vdW-DF-C09 predicts that LaSn2Sb in P4/mmm (remark: doubtful) has a ⟨vF⟩ of 6.869 10⁵ m/s. r2SCAN-L gives Cu2NiPt in P4/mmm a ⟨vF⟩ of 2.477 10⁵ m/s. DFT-LDA gives CaLuGaSi in Amm2 (remark: doubtful) a ⟨vF⟩ of 2.999 10⁵ m/s. GGA-PBEsol predicts that MgScSi2 in P4/mmm (same cell size and shape as MgScGe2) (remark: doubtful) has a ⟨vF⟩ of 6.056 10⁵ m/s. TM predicts that Sr2RhAg in P4/mmm has a ⟨vF⟩ of 4.828 10⁵ m/s. r²SCAN predicts that Sr2CuSi in R3m (remark: doubtful) has a ⟨vF⟩ of 3.307 10⁵ m/s. MS-PBEl gives CuAl in Pmmm (same cell size and shape as PtAl) (remark: doubtful) a ⟨vF⟩ of 8.888 10⁵ m/s. r2SCAN+rVV10 gives AgB in R-3m (remark: doubtful) a ⟨vF⟩ of 8.786 10⁵ m/s. GGA-PBEsol gives Ni2AuSi in P4/mmm (same cell size and shape as Ni2AuGa) a ⟨vF⟩ of 3.065 10⁵ m/s, a direction-averaged Drude plasma frequency of 4.436 eV, a Drude ħω_p (ab-plane component) of 4.636 eV and a directionally averaged resistivity–mean free path product of 9.140 10⁻¹⁶ Ω m². HSE predicts that EuGe2-type BaSi2 (P = 4 GPa) has a ⟨vF⟩ of 6.196 10⁵ m/s. DFT-LDA gives ordered Ba0.75Ca0.25 in P-6m2 (remark: doubtful) a ⟨vF⟩ of 2.095 10⁵ m/s. rMS-RPBEl predicts that PtSb2 in Fm-3m (remark: doubtful) has a ⟨vF⟩ of 6.676 10⁵ m/s.